{"compound": "chlorine-passivated (2×1) reconstruction of the germanium (001) surface, outside the reaction site", "system": "reaction SiH3Cl(g) → SiH2Cl* + H* (dissociative adsorption) at the two atoms of one dimer (bare Ge and bare Ge), surface cell area 2.56 nm²", "method": "r2SCAN+rVV10", "difference in zero-point energy between the transition state and the adsorbed state [eV]": -0.05, "zero-point energy correction to the transition-state energy relative to the separated reactants [eV]": -0.03, "zero-point energy correction to the adsorption energy before reaction [eV]": 0.02, "ΔE_ZPE of the product state, referenced to the separated reactants [eV]": 0.03}
{"compound": "a-SiO2 surface with an areal OH density of 4.1 × 10¹⁴ cm⁻²", "system": "reaction O-H* + O-SiHMe(OEt)* → (O)2SiHMe* + EtOH (later ligand exchange; following O-H* + SiHMe(OEt)2 → O-SiHMe(OEt)* + EtOH; the grafted Si is bonded to one O of the surface), 1.45 nm² surface cell", "method": "r2SCAN+rVV10", "remark": "one patch of a glass that a learned potential made; the reference surface relaxed to a lower form", "zero-point energy correction to the activation energy [eV]": -0.07, "zero-point correction to the reaction energy to the separated products [eV]": 0.00}